Simulation summary

Within r²SCAN, Si dangling bond back-bonded to two Si and one O near the Al2O3/Si(001) interface (0.6 Å into the Si from interface 1, the upper (001) face of Si against Al2O3, total charge 0, reaction: Si-H → H in one of that atom's back bonds) (remark: one path at one site in one model; the same calculation in HSE06 missed its lab check) is found to have a forward energy barrier of 1.98 eV, a back-reaction barrier, Eb,rev of 0.04 eV and a reaction energy, ΔE of 1.94 eV.